Calculated properties

Crystal & Space group & Case & Functional & V/N [A^3/atom] \\
\hline
WZrO$_{5}$ & Pm & - & PBEsol & 13.7 \\
Pb$_{4}$C$_{3}$Ge & P$\bar{4}$m2 & ε$_{biax}$ = -3% in the (001) plane & PBEsol & 21.3 \\
B$_{4}$As$_{3}$Sb & Cm & - & AM05 & 14.9 \\
Cd2HgTe3 & I-4m2 & - & r2SCAN & 35.4 \\
Sc$_{2}$Sr$_{2}$CAs$_{2}$ & P$\bar{6}$m2 & - & PBEsol & 24.8 \\
NbZrBa$_{2}$O$_{6}$ & Fm$\bar{3}$m & - & PBE & 14.5 \\
W4GaSe8 & F-43m & - & GFN1-xTB (tight binding) & 19.9 \\
WCrNaS$_{4}$ & P2/m & - & PBE & 20.0 \\